Simulation summary

Task: estimate the DFT-PBE result for Sn in P6122.
Answer: magnetic moment 0.00 μB/atom

Task: estimate the DFT-r2SCAN result for Cd2Ca in P63/mmc.
Answer: magnetic moment 0.00 μB/atom

Task: estimate the DFT-r2SCAN result for FeMn2V2 in P4/nmm.
Answer: magnetic moment 0.89 μB/atom

Task: estimate the DFT-r2SCAN result for NiYB2 in Cmcm.
Answer: magnetic moment 0.00 μB/atom

Q: What does PBE0 give for ScF3 in P6/mmm?
A: The magnetic moment is 0.00 μB/atom.

Task: estimate the DFT-PBE result for Be3Cr4 in P6/mmm.
Answer: magnetic moment 0.00 μB/atom

Task: estimate the r2SCAN+rVV10 result for LiSrP in Pnma.
Answer: magnetic moment 0.00 μB/atom

Task: estimate the DFT-r2SCAN result for Pb2WO5 in Cc.
Answer: magnetic moment 0.00 μB/atom

Q: What does DFT-r2SCAN give for ZrCuRbTe3 in Cmcm?
A: The magnetic moment is 0.00 μB/atom.

Task: estimate the DFT-r2SCAN result for Ni4ZnIn in Amm2.
Answer: magnetic moment 0.11 μB/atom

Q: What does DFT-r2SCAN give for Pt5LaAs in R-3m?
A: The magnetic moment is 0.00 μB/atom.

Task: estimate the DFT-r2SCAN result for Sn3Sc2Y3 in P63/mcm (remark: the magnetic order is undecided).
Answer: magnetic moment 0.09 μB/atom